DFT results

Within MS-PBEl, U3Si [Pm-3m] is found to have an average DOS within approximately ±0.2 eV of the Fermi level of 1.865 states/eV per atom, a ⟨vF⟩ of 1.880 10⁵ m/s and a relative total energy (Fmmm phase taken as zero) of 32.60 meV/atom. Within PBEsol+SOC, Heusler Fe2MnSi (-2% biaxial strain in the (001) plane) is found to have a magnetic moment of 0.75 μB/atom. Experiment gives unstrained Fe2MnSi (L2_1, Fm-3m) a saturation moment per atom of 0.44 μB. AlN4Sc3 [R-3m, rhombohedral] was studied in GGA-PBEsol, where its average volume per atom equals 10.5 Å3/atom. Within r²SCAN, Ni2Al3 [I4/mmm] is found to have a calculated density of 5.283 g/cm3, a mean NN distance of 2.455 angstrom, a length of lattice vector a of 2.956 angstrom, a lattice parameter c of 14.27 angstrom and an average Ni-site bond length (14 nearest neighbors) of 2.688 angstrom. As measured, Ni2Al3 (P-3m1) has a density of 4.9 g/cm³. C2Cl16Si6 [P-1, triclinic] was studied in r2SCAN+D3(BJ), where its min. optical phonon freq. at Γ (imag. as negative) equals 28.40 cm^-1. Within GGA-PBEsol, AuNi5 [P4/mmm, tetragonal] is found to have an average volume per atom of 11.6 Å3/atom. Within GFN1-xTB (tight binding), bismuth diselenide (BiSe2) [C2/m, monoclinic] (+0.75% biaxial strain in the (001) plane) is found to have an average volume per atom of 23.8 Å3/atom. Within r²SCAN, AuCuZn2 [Pmmn, orthorhombic] (-2.4% biaxial strain in the (001) plane) (remark: doubtful: two programs disagree under PBEsol) is found to have a largest Zn–ligand distance in the first coordination shell of 2.831 angstrom.